Computed values

| Compound | Symmetry | Theory | Result |
|---|---|---|---|
| ZrCu3Si2 | C2/m | r2SCAN meta-GGA | interband ε2 (0.5 eV) 58; interband ε2 (0.75 eV) 38; interband ε2 (1 eV) 27; interband ε2 (1.25 eV) 22; interband ε2 (1.5 eV) 21; interband ε2 (2 eV) 19 |
| BaPdPtBi2 | P21/m | r2SCAN+rVV10 | interband ε2 (3 eV) 11; interband ε2 (5 eV) 7.8 |
| RhPd5Al6 | Cmmm | r2SCAN meta-GGA | interband ε2 (0.5 eV) 59; interband ε2 (0.75 eV) 17; interband ε2 (1 eV) 7.1; interband ε2 (1.25 eV) 3.3; interband ε2 (1.5 eV) 2.0; interband ε2 (2 eV) 2.4 |
| Mg8Pd2Pt | Immm | r2SCAN meta-GGA | interband ε2 (3 eV) 7.6; interband ε2 (5 eV) 3.0 |
| BaAg2Sb2 | P4/nmm | r2SCAN+rVV10 | interband ε2 (3 eV) 15; interband ε2 (5 eV) 7.1 |
| Sc5NiCu4 | P4/mmm | r2SCAN meta-GGA | interband ε2 (3 eV) 8.0; interband ε2 (5 eV) 7.6 |
| BiIn2SbTe4 | P2/m | r2SCAN+rVV10 | interband ε2 (3 eV) 12; interband ε2 (5 eV) 2.2 |
| ScPtCuSn | F-43m | r2SCAN meta-GGA | interband ε2 (3 eV) 8.9; interband ε2 (5 eV) 11 |